{"formula": "Ba2AuO2Cl", "sg": "R-3m", "case": "+2% biaxial strain in the (11-20) plane, other dimensions held", "xc": "DSH+SOC", "calculated electronic band gap [eV]": 5.05}
{"formula": "Ga2Al2BP5", "sg": "R3m, No. 160", "case": "biaxial ε_∥ = +0.5%, (10-10) plane", "xc": "r²SCAN", "length of lattice vector c [Å]": 46.48, "density ρ [g cm⁻³]": 3.166, "mean distance to the closest neighbouring atom [Å]": 2.247, "shortest center-to-vertex distance in the P coordination polyhedron [Å]": 1.979, "largest P–ligand distance in the first coordination shell [Å]": 2.367, "lattice strain Δd/d_0 of the (10-10) planes [%]": -0.311}
{"formula": "CaIn2O4", "sg": "Cmcm", "xc": "PBEsol", "average electron effective mass [m_e]": 0.24}
{"formula": "barium lanthanum oxide (Ba3La4O9)", "sg": "R3, No. 146", "xc": "AM05", "remark": "doubtful: it includes the strain energy of another functional's geometry", "E_f [eV/atom]": -3.20}
{"formula": "In3P2As", "sg": "P-3m1, No. 164", "xc": "HSE06", "remark": "doubtful: it includes the strain energy of another functional's geometry", "E_f [eV/atom]": -0.04}
{"formula": "scandium gold oxide (ScAuO2)", "sg": "R-3m, No. 166", "xc": "rev-vdW-DF2", "hole eff. mass (directional harmonic avg.) [m_e]": 0.387}
{"formula": "Mg-Ag-Sn compound MgAg4Sn", "sg": "F-43m, No. 216", "xc": "r²SCAN", "E_f [eV/atom]": 0.00}
{"formula": "zinc mercury bismuth arsenide (ZnHgBi2As2)", "sg": "Pm, No. 6", "xc": "PBEsol", "density ρ [g cm⁻³]": 9.620, "mean distance to the closest neighbouring atom [Å]": 2.725, "length of lattice vector a [Å]": 5.098, "cell length b [Å]": 4.009, "length of lattice vector c [Å]": 7.042, "conventional unit cell angle β [deg]": 90.58}
{"formula": "lanthanum copper silicide (LaCuSi)", "sg": "P6_3/mmc, No. 194", "xc": "r²SCAN", "remark": "without LO-TO splitting", "top zone-centre optical mode [cm-1]": 282}
{"formula": "gallium aluminum arsenide (GaAlAs2)", "sg": "Pmc2_1, No. 26", "xc": "LDA", "calculated E_g^dir [eV]": 1.021}
{"formula": "sodium tantalum bismuth oxide (Na2TaBiO6)", "sg": "R3, No. 146", "case": "biaxial ε_∥ = +0.8%, (0001) plane", "xc": "PBEsol", "elastic strain energy [meV atom⁻¹]": 1.108, "half-trace of the in-plane stress tensor (compression negative) [GPa]": 1.847}
{"formula": "Ga3AlPAs3", "sg": "Pmm2", "xc": "r²SCAN", "largest Al–ligand distance in the first coordination shell [Å]": 2.450}